DFT results

compound & space group & case & theory & result \\
\hline
monoclinic ZrO2 & P21/c & C on O's site next to Ta on Zr's site, charge -1, at a 4-fold site of O, C1 symmetry & PBEsol at r2SCAN's lattice & d(C–Ta) at the defect 1.991 Å \\
baddeleyite-type HfO2 & - & C incorporated on the O sublattice next to Ta incorporated on the Hf sublattice, net charge -1, oxygen site of coordination number 4, defect symmetry C1 & DFT (r2SCAN) & d(C–Ta) at the defect 1.959 Å; total magnetic moment (spin contribution) 0 μ_B \\